Calculated properties

Crystal & Space group & Case & Functional & Remark & E$_B$(Ga 2p) − E$_B$(Ga 2p, perfect crystal) [eV] \\
\hline
InGaZnO4 & P2/m & Zn on Ga's site, Ga and Zn ordered in rows, charge -1, atom: Ga with 5 O at 1.86 to 2.02 Å, 3.1 Å from the defect & PBEsol ΔSCF on r2SCAN geometries & such values missed their lab check, which had only other elements & -0.55 \\